DFT results

Task: estimate the r2SCAN meta-GGA result for MnCr4Al in F-43m (on the lattice of WCr4Al).
Answer: mean distance to the nearest neighbour 2.499 Å and mean distance from the Mn site to its 16 nearest neighbours 2.819 Å

Task: estimate the r2SCAN meta-GGA result for RhPd4Zn5 in P4/mmm (+3% uniaxial strain along [001], other dimensions held).
Answer: mean distance to the nearest neighbour 2.630 Å, shortest distance from Rh to its first shell of neighbours 2.602 Å and longest distance from Rh to its first shell of neighbours 2.602 Å

Q: What does DFT (PBEsol) give for MnGaGe in P4/nmm (+3.6% biaxial strain in the (001) plane, other dimensions held) (remark: doubtful)?
A: The mean distance to the nearest neighbour is 2.515 Å and the shortest distance from Ge to its first shell of neighbours is 2.494 Å.

Task: estimate the r2SCAN meta-GGA result for In5P3Sb2 in Imm2 (+4.5% biaxial strain in the (001) plane, other dimensions held).
Answer: mean distance to the nearest neighbour 2.676 Å, shortest distance from In to its first shell of neighbours 2.626 Å and longest distance from In to its first shell of neighbours 2.931 Å

Task: estimate the HSE06 hybrid DFT result for La2TaNbO8 in C2 (+1.6% biaxial strain in the (100) plane, other dimensions held).
Answer: mean distance to the nearest neighbour 1.974 Å, shortest distance from O to its first shell of neighbours 1.839 Å and longest distance from O to its first shell of neighbours 1.928 Å

Task: estimate the r2SCAN meta-GGA result for SrYMg4Co2 in Amm2 (on the lattice of SrYMg4Pt2).
Answer: mean distance to the nearest neighbour 2.806 Å and mean distance from the Co site to its 9 nearest neighbours 2.873 Å

Task: estimate the r2SCAN meta-GGA result for TaTiCo3Cu in R3m (+2.4% uniaxial strain along [0001], other dimensions held).
Answer: mean distance to the nearest neighbour 2.498 Å, shortest distance from Co to its first shell of neighbours 2.369 Å and longest distance from Co to its first shell of neighbours 2.385 Å

Q: What does r2SCAN meta-GGA give for Ti2PdCuGa4 in Amm2 (on the lattice of Ti2PdAuGa4)?
A: The mean distance to the nearest neighbour is 2.593 Å and the mean distance from the Cu site to its 9 nearest neighbours is 2.666 Å.

Task: estimate the r2SCAN meta-GGA result for AgCuCoSn in Pmmm (+1.5% shear strain between [010] and [100]).
Answer: mean distance to the nearest neighbour 2.624 Å, shortest distance from Cu to its first shell of neighbours 2.624 Å and longest distance from Cu to its first shell of neighbours 2.906 Å

Task: estimate the DFT (PBEsol) result for CuFeO2 (cuprous ferrite) in C2/m (+2.4% biaxial strain in the (001) plane, other dimensions held).
Answer: mean distance to the nearest neighbour 1.871 Å, shortest distance from O to its first shell of neighbours 1.825 Å and longest distance from O to its first shell of neighbours 2.084 Å

Q: What does HSE06 hybrid DFT give for CsHBr2 in I4/mcm (on the lattice of TlHBr2)?
A: The mean distance to the nearest neighbour is 2.138 Å and the mean distance from the Cs site to its 8 nearest neighbours is 3.514 Å.

Task: estimate the r2SCAN meta-GGA result for La2Hf2O7 in P21 (on the lattice of La2Ti2O7).
Answer: mean distance to the nearest neighbour 2.045 Å and mean distance from the Hf site to its 6 nearest neighbours 2.039 Å

Task: estimate the r2SCAN meta-GGA result for CoAg2Sn4 in C2/m (on the lattice of PdAg2Sn4).
Answer: mean distance to the nearest neighbour 2.683 Å and mean distance from the Co site to its 8 nearest neighbours 2.687 Å

Q: What does r2SCAN meta-GGA give for Ni2Si in Pnma (-2.25% biaxial strain in the (100) plane, other dimensions held)?
A: The mean distance to the nearest neighbour is 2.256 Å, the shortest distance from Si to its first shell of neighbours is 2.240 Å and the longest distance from Si to its first shell of neighbours is 2.706 Å.

Q: What does r2SCAN meta-GGA give for ordered SrSn0.75Si0.25 in Pmm2 (+3% uniaxial strain along [001], other dimensions held)?
A: The mean distance to the nearest neighbour is 3.154 Å, the shortest distance from Si to its first shell of neighbours is 2.793 Å and the longest distance from Si to its first shell of neighbours is 2.793 Å.

Task: estimate the HSE06+D3 result for ordered Ga0.5Sc0.5N in P-3m1 (on the lattice of GaAlN2).
Answer: mean distance to the nearest neighbour 1.897 Å and mean distance from the Sc site to its 5 nearest neighbours 2.034 Å